| crystal | system | theory | bond length from Fe to the ligand's alcohol O [Å] | distance from the Fe center to the coordinated carboxyl oxygen [Å] | shortest iron–water bond length [Å] | d_max(Fe–OH2) [Å] |
|---|---|---|---|---|---|---|
| aqueous-phase [Fe(C3H5O3)(H2O)4]2+ | octahedral, sextet, ligand bound by 1 alcohol O and 1 carboxyl O, protonated at carboxyl O; ligand, in any protonation state: L-lactate | B3LYP-D4/C-PCM with no outer waters | 1.844 | 2.136 | 2.072 | 2.105 |